{"compound": "(0001) MgPt3TlSb surface", "space_group": "P63/mmc, No. 194", "method": "DFT (r2SCAN)", "non-dissociative H2O adsorption energy with the r2SCAN functional [eV]": -0.91}
{"compound": "Ta3Al3C", "space_group": "Fd-3m", "system": "(111) surface", "method": "DFT (r2SCAN)", "non-dissociative H2O adsorption energy with the r2SCAN functional [eV]": -0.82}
{"compound": "CaCo2Pt10Sn3", "space_group": "P4/mmm", "system": "(114) surface", "method": "DFT (r2SCAN)", "non-dissociative H2O adsorption energy with the r2SCAN functional [eV]": -0.83}
{"compound": "(0001) Zr3Hg2C2 surface", "space_group": "R-3m, No. 166", "method": "DFT (r2SCAN)", "non-dissociative H2O adsorption energy with the r2SCAN functional [eV]": -0.30}
{"compound": "NbRuAu", "space_group": "Pmma", "system": "(001) surface", "method": "DFT (r2SCAN)", "non-dissociative H2O adsorption energy with the r2SCAN functional [eV]": -0.26}
{"compound": "(0001) Ti3Au2N2 surface", "space_group": "P-3m1, No. 164", "method": "DFT (r2SCAN)", "non-dissociative H2O adsorption energy with the r2SCAN functional [eV]": -0.26}
{"compound": "(001) Ta2WPt surface", "space_group": "P4/nmm, No. 129", "method": "DFT (r2SCAN)", "non-dissociative H2O adsorption energy with the r2SCAN functional [eV]": -0.50}
{"compound": "LaNi3Ge3", "space_group": "C2/m", "system": "(113) surface", "method": "DFT (r2SCAN)", "non-dissociative H2O adsorption energy with the r2SCAN functional [eV]": -0.82}
{"compound": "(001) Ti2NbAu2B4 surface", "space_group": "C2/m, No. 12", "method": "DFT (r2SCAN)", "non-dissociative H2O adsorption energy with the r2SCAN functional [eV]": -0.28}
{"compound": "MgPd3TlSb", "space_group": "P3m1", "system": "(0001) surface", "method": "DFT (r2SCAN)", "non-dissociative H2O adsorption energy with the r2SCAN functional [eV]": -0.21}
{"compound": "(001) Hf6C2N5 surface", "space_group": "C2/m, No. 12", "method": "DFT (r2SCAN)", "non-dissociative H2O adsorption energy with the r2SCAN functional [eV]": -0.33}
{"compound": "Co4Ni5Pt9", "space_group": "Cmmm", "system": "(191) surface", "method": "DFT (r2SCAN)", "non-dissociative H2O adsorption energy with the r2SCAN functional [eV]": -0.55}
{"compound": "Fe3Si", "space_group": "Fm-3m", "system": "(110) surface", "method": "DFT (r2SCAN)", "non-dissociative H2O adsorption energy with the r2SCAN functional [eV]": -0.48}
{"compound": "(112) kuramite Cu3SnS4 surface", "method": "DFT (r2SCAN)", "non-dissociative H2O adsorption energy with the r2SCAN functional [eV]": -0.24}
{"compound": "(1-22) Y6Mg3O2N2Se6F2 surface", "space_group": "P-1, No. 2", "method": "DFT (r2SCAN)", "non-dissociative H2O adsorption energy with the r2SCAN functional [eV]": -0.95}
{"compound": "(111) Ga4GeAs3 surface", "space_group": "P-43m, No. 215", "method": "DFT (r2SCAN)", "non-dissociative H2O adsorption energy with the r2SCAN functional [eV]": -0.56}